Simulation summary

| formula | space group | system | method | remark | substitutional energy [eV] |
|---|---|---|---|---|---|
| Pb2ZrNbO6 | R3m | Au substituting for Pb (site 1 of 2), 1 in 8 | HSE | doubtful | -1.25 |
| Ca5Ir3O12 | P-62m | H substituting for O (5-fold site), 1 in 24 | HSE | - | 1.82 |
| FeCu3O6 | Cmmm | F incorporated on the O sublattice (F_O) (4-fold site), 1 in 18 | vdW-DF-cx | not the ground state; doubtful: it includes the strain energy of another functional's geometry | -1.14 |
| TiGaAl | I41/amd | Zr incorporated on the Ti sublattice (Zr_Ti), 1 in 8 | HSE | - | -0.20 |
| Zr3AlC2 MAX phase | - | Ru incorporated on the Al sublattice (Ru_Al), 1 in 6 | HSE | doubtful: it includes the strain energy of another functional's geometry | 1.25 |
| V2CrS6 | P-1 | Mo substituting for Cr, 1 in 4 | DFT-LDA | doubtful: it includes the strain energy of another functional's geometry | -0.32 |
| Ba3PtAs4 | C2/m | Co incorporated on the Pt sublattice (Co_Pt), 1 in 5 | r²SCAN+rVV10 | doubtful | 1.02 |
| Cu2ZnSiS4 | Pmn21 | C substituting for Si, 1 in 4 | rMS-RPBEl | doubtful: it includes the strain energy of another functional's geometry | 3.96 |